Simulation summary

| Compound | Space group | Case | Theory | Remark | Result |
|---|---|---|---|---|---|
| TiHfBN | R3m | - | DFT-PBEsol | - | a 3.159 angstrom; unit-cell edge length c 15.78 angstrom |
| GeSi$_5$C$_5$Sn | Cm | neutral point defect $\mathrm{Va_{C}}$ (site 3 of 3), 36-atom cell, μ$_i$ = μ$_i$(pure element) | PET-OMat-S+D3(BJ) (machine-learned potential) | - | E$_f$ 0.39 eV |
| CuAu-I-type Ga$_2$AsSb | - | point defect $\mathrm{Se_{Sb}}$, site fraction 1/8 | MACE-MPA-0 (machine-learned potential) | - | substitution energy E$_{sub}$ -0.47 eV |
| Al$_2$AsSb | P3m1 | neutral point defect $\mathrm{As_{i}}$, supercell size: 48 atoms | PBEsol+D3(BJ) | doubtful | total magnetic moment per cell 0.111 μ_B; maximum atom-resolved spin moment 0.011 μ_B |